Computed values

Calculations on Pt$_{3}$PdSe$_{8}$ in No. 148 (+1.6% biaxial strain parallel to (0001)) with r2SCAN yield a mean density of states in a window of roughly ±0.4 eV centred on E$_{F}$ of 0.625 states/eV per atom, an E$_{strain}$ of 4.456 meV/atom and an average in-plane normal stress (+ tensile, − compressive) of 2.157 GPa.
Calculations on GaAu$_{2}$Se$_{3}$ in No. 9 with N12 yield a mean density of states in a window of roughly ±0.4 eV centred on E$_{F}$ of 0.433 states/eV per atom.
Calculations on MnMoAs in No. 129 with EV93 yield a mean density of states in a window of roughly ±0.4 eV centred on E$_{F}$ of 0.656 states/eV per atom and a max. atomic spin moment m$_{s}$ of 3.212 μB.
With r²SCAN+rVV10, we obtain for hexagonal Laves phase Os$_{2}$Y a mean density of states in a window of roughly ±0.4 eV centred on E$_{F}$ of 0.871 states/eV per atom.
With r2SCAN, we obtain for Cr$_{5}$B$_{3}$ in No. 140 (shear strain of +2.25% between the [001] and [100] directions) a mean density of states in a window of roughly ±0.4 eV centred on E$_{F}$ of 0.748 states/eV per atom, an E$_{strain}$ of 3.268 meV/atom and a shearing stress (τ) of 5.123 GPa.
Calculations on MnB$_{2}$ in No. 191 with r²SCAN+SOC yield a mean density of states in a window of roughly ±0.4 eV centred on E$_{F}$ of 0.135 states/eV per atom, a max. atomic spin moment m$_{s}$ of 2.835 μB and a maximum on-site orbital magnetic moment (absolute value) of 0.006 μB. In the lab, MnB2 (P6/mmm) shows an ordered moment of 2.6 μB (for Mn, 77 K).
With PBEsol, we obtain for In7N3As3Sb in Imm2 a mean density of states in a window of roughly ±0.4 eV centred on E$_{F}$ of 0.168 states/eV per atom.
With PBEsol, we obtain for CuRuCaSi$_{2}$ in No. 22 (I$\bar{4}$m2 atomic arrangement) a mean density of states in a window of roughly ±0.4 eV centred on E$_{F}$ of 0.537 states/eV per atom.
With PBEsol, we obtain for Pb$_{5}$Si$_{4}$C$_{3}$ in No. 6 a mean density of states in a window of roughly ±0.4 eV centred on E$_{F}$ of 0.281 states/eV per atom.
Calculations on Si$_{5}$Te$_{6}$ in No. 12 (at the lattice parameters of Si$_{5}$Se$_{6}$) with r²SCAN-L yield a mean density of states in a window of roughly ±0.4 eV centred on E$_{F}$ of 0.332 states/eV per atom.
With r2SCAN, we obtain for PtLa$_{2}$ in No. 62 a mean density of states in a window of roughly ±0.4 eV centred on E$_{F}$ of 0.949 states/eV per atom.
Calculations on Ni7LiCu4 in Pmm2 with TM yield a mean density of states in a window of roughly ±0.4 eV centred on E$_{F}$ of 0.995 states/eV per atom, a spin polarisation near the Fermi level of -43.08 % and a max. atomic spin moment m$_{s}$ of 0.486 μB.
With rVV10, we obtain for TiHfTe$_{4}$ in No. 13 a mean density of states in a window of roughly ±0.4 eV centred on E$_{F}$ of 0.498 states/eV per atom and an energy per atom referenced to the P2/m atomic arrangement of -0.314 meV/atom.
With PBEsol, we obtain for Sc$_{2}$YLa$_{3}$O$_{6}$ in No. 12 (uniaxial strain ε = -0.5% along [001]) a mean density of states in a window of roughly ±0.4 eV centred on E$_{F}$ of 0.334 states/eV per atom, an E$_{strain}$ of 0.221 meV/atom and a tension-positive uniaxial stress of -0.692 GPa.
With r2SCAN, we obtain for YGaB$_{6}$N$_{8}$ in No. 25 (pressurized to 1 GPa) a mean density of states in a window of roughly ±0.4 eV centred on E$_{F}$ of 0.102 states/eV per atom.
With PBEsol, we obtain for V5Ag7 in C2/m a mean density of states in a window of roughly ±0.4 eV centred on E$_{F}$ of 0.900 states/eV per atom, a spin polarisation near the Fermi level of 11.76 % and a max. atomic spin moment m$_{s}$ of 1.688 μB.
Calculations on BiAu$_{2}$SrF$_{8}$ in No. 2 with PBEsol yield a mean density of states in a window of roughly ±0.4 eV centred on E$_{F}$ of 0.427 states/eV per atom.
With optB86b-vdW, we obtain for TcUC$_{2}$ in No. 62 a mean density of states in a window of roughly ±0.4 eV centred on E$_{F}$ of 1.257 states/eV per atom.
Calculations on spinel Ti$_{2}$ZnO$_{4}$ (+2% biaxial strain parallel to (111)) with r2SCAN yield a mean density of states in a window of roughly ±0.4 eV centred on E$_{F}$ of 0.586 states/eV per atom, an E$_{strain}$ of 5.849 meV/atom and an average in-plane normal stress (+ tensile, − compressive) of 4.702 GPa.
Calculations on Au$_{6}$RbCsSe$_{4}$ in No. 8 with PBEsol yield a mean density of states in a window of roughly ±0.4 eV centred on E$_{F}$ of 0.211 states/eV per atom.
With optPBE-vdW, we obtain for Sn$_{8}$GePb$_{7}$ in No. 81 a mean density of states in a window of roughly ±0.4 eV centred on E$_{F}$ of 0.215 states/eV per atom.
With optB88-vdW, we obtain for Sn$_{4}$Pt in No. 152 a mean density of states in a window of roughly ±0.4 eV centred on E$_{F}$ of 0.389 states/eV per atom.
With PBEsol, we obtain for GaPtTiLi in No. 131 a mean density of states in a window of roughly ±0.4 eV centred on E$_{F}$ of 0.517 states/eV per atom and an energy per atom referenced to the F$\bar{4}$3m atomic arrangement of 194.3 meV/atom.
Calculations on Pt$_{2}$Ru$_{5}$Si$_{2}$Ge$_{2}$ in No. 156 (pressurized to 20 GPa) with PBEsol yield a mean density of states in a window of roughly ±0.4 eV centred on E$_{F}$ of 0.609 states/eV per atom.